Calculated properties

With a hydrogen-like model (on r2SCAN+rVV10's band mass), we obtain for interstitial Mg in HgCdTe2 (P-4m2) (remark: a hydrogen-like estimate) a donor CTL below the CB minimum of 0.00 eV and a min(E<sub>T</sub> − E<sub>V</sub>, E<sub>C</sub> − E<sub>T</sub>) for the deepest defect level of 0.01 eV.

With a hydrogen-like model (on r2SCAN's band mass), we obtain for interstitial Li in stannite Cu2HgSnSe4 (I-42m) (remark: a hydrogen-like estimate) a donor CTL below the CB minimum of 0.01 eV and a min(E<sub>T</sub> − E<sub>V</sub>, E<sub>C</sub> − E<sub>T</sub>) for the deepest defect level of 0.01 eV.

Calculations on a Mo atom occupying a Ta lattice site in Ta<sub>3</sub>O<sub>6</sub>N (Cm, No. 8) with r2SCAN, against HSE06's band edges yield a donor CTL below the CB minimum of 1.14 eV, an acceptor ionization energy of 2.65 eV and a min(E<sub>T</sub> − E<sub>V</sub>, E<sub>C</sub> − E<sub>T</sub>) for the deepest defect level of 1.14 eV.

With r2SCAN, against HSE06's band edges, we obtain for a Zr atom occupying a Nb lattice site in MoNb<sub>2</sub>O<sub>8</sub> (P1, No. 1) a donor CTL below the CB minimum of 2.05 eV, a min(E<sub>T</sub> − E<sub>V</sub>, E<sub>C</sub> − E<sub>T</sub>) for the deepest defect level of 1.24 eV, an acceptor ionization energy of 1.24 eV, a classical carrier capture barrier ΔE<sub>b</sub> of 0.21 eV and an acceptor-related emission peak energy of 1.01 eV.

Calculations on Ag on Ge's site in GeNb2O6 (C2/c) with r2SCAN, against HSE06's band edges yield a donor CTL below the CB minimum of 1.94 eV, an acceptor ionization energy of 0.79 eV and a min(E<sub>T</sub> − E<sub>V</sub>, E<sub>C</sub> − E<sub>T</sub>) for the deepest defect level of 0.79 eV.

Calculations on Pd on Si's site in Cu2ZnSiTe2S2 (C2) with r2SCAN, against HSE06's band edges yield a donor CTL below the CB minimum of 1.22 eV.

With r2SCAN, against HSE06's band edges, we obtain for Hf on P's site in MgP2 (Pna21) a donor CTL below the CB minimum of 0.28 eV and a min(E<sub>T</sub> − E<sub>V</sub>, E<sub>C</sub> − E<sub>T</sub>) for the deepest defect level of 0.28 eV.

With r2SCAN, against HSE06's band edges, we obtain for a Sn atom occupying a Bi lattice site in Bi<sub>2</sub>O<sub>6</sub>S (C2/c, No. 15) a donor CTL below the CB minimum of 1.72 eV, an acceptor ionization energy of 2.32 eV and a min(E<sub>T</sub> − E<sub>V</sub>, E<sub>C</sub> − E<sub>T</sub>) for the deepest defect level of 1.72 eV.